crystal, symmetry, theory, average bond length from N to its 4 closest atoms [Å]
AlGa3N4, Pm, HSE06, 1.933